We ran RPBE on r²SCAN geometries on substitutional In on the Nb site in amorphous Ni₆₀Nb₄₀ (averaged over the different sites) (remark: the same calculation in r2SCAN missed its lab check; a learned potential made the glass; only 2 sites gave a value; sites were chosen for an easy hop of the host's atom) and found that its ΔEa vs Nb self-diffusion, vacancy hop (barrier difference − binding) is -0.53 eV.